First-principles data

CaPa2N4 (space group Cmcm) was studied in r²SCAN, where its static permittivity equals 39.
Na2Ba4O3 (space group C222) was studied in r²SCAN, where its density equals 3.04 g/cm³, its energy above competing phases equals 85 meV/atom, its cohesive energy equals 3.87 eV/atom and its states at Fermi level equals 0.29 per eV per atom.
Within r²SCAN+rVV10, SbBr3 (space group P63/mcm) is found to have a density of 4.34 g/cm³, an energy above competing phases of 68 meV/atom and a cohesive energy of 2.40 eV/atom. When SbBr3 (phase not stated) is measured, the density is 4.3 g/cm³ (298 K) and the cohesive energy is 2.25 eV per atom (heats of formation).
Within HSE06, Na3ScB2O6 (space group P-3m1) is found to have a theoretical band gap of 4.6 eV.
Within r²SCAN, YAuSiH (space group P-3m1) is found to have a density of 8.36 g/cm³, an energy above competing phases of 9 meV/atom and a states at Fermi level of 0.24 per eV per atom.
Within r²SCAN+rVV10, CaBeI4 (space group Pmn21) is found to have an energy of formation of -1.2 eV/atom.
Within a calculation of effective masses (r²SCAN on HSE06's structure, without spin-orbit coupling), ordered Mg0.25Zn0.75O (space group P3m1) is found to have a hole mass in the lightest direction of 1.42 mₑ, a holes' distance to the next band at their edge of 0.00 eV, an electrons' least distance to the next band, among the states near their edge of 2.10 eV and a holes' least distance to the next band, among the states near their edge of 0.00 eV.
Ni2FeSbO6 (space group R-3) was studied in r²SCAN+U, where its theoretical band gap equals 2.3 eV.
Within HSE06, Sn2KRbO3 (space group R-3m) is found to have a theoretical least direct gap of 1.73 eV, a density of 4.31 g/cm³ and an energy above competing phases of 8 meV/atom.
Within r²SCAN, Nb2TlKO6 (space group R3m) is found to have an energy of formation of -2.5 eV/atom.
Within HSE06, ZnB2Se4 (space group I-4) is found to have a theoretical band gap of 3.2 eV.
Within r²SCAN+rVV10, KBSe2 (space group Fddd) is found to have a lowest optical vibration of 28 cm⁻¹, a highest vibration at Γ, with the longitudinal shift of 701 cm⁻¹ and a frequency of K in step with its own copies of 95 cm⁻¹.